| crystal | space group | system | theory | remark | ⁹¹Zr dipolar hyperfine term T (A∥ = a_iso + 2T) [MHz] |
|---|---|---|---|---|---|
| monoclinic ZrO2 | P21/c | Mg on Zr's site next to N on O's site, charge +2, spin 1/2, on the O site with 3 Zr at a mean 2.09 Å, about C1 symmetry, nucleus: Zr with 7 O at 2.09 to 2.28 Å, 3.31 Å from the atom with the most spin | DD-PBE0 on HSE06 geometries | the isotropic part lacks core polarization | -2.86 |
| HfZrO₄ | Pc | Y replacing Hf complexed with the H interstitial, polar orthorhombic phase, Hf and Zr in alternate (001) planes, charge -1, spin 1/2, about C1 symmetry, nucleus: Zr with 7 O at 2.10 to 2.30 Å and 1 H at 2.57 Å, with the most spin | DD-PBE0 on HSE06 geometries | hardly checked against measurements for such a metal; this charge is never the stable one; the orbital term is left out, and may be large; the isotropic part lacks core polarization | -17.0 |
| ZrSiO₄ | I4₁/amd | N replacing O complexed with a vacant O site, charge 0, spin 1/2, about Cs symmetry, nucleus: Zr with 1 N at 2.11 Å and 7 O at 2.14 to 2.34 Å, 3.55 Å from the atom with the most spin | DD-PBE0 on HSE06 geometries | this charge is never the stable one; the isotropic part lacks core polarization | -4.17 |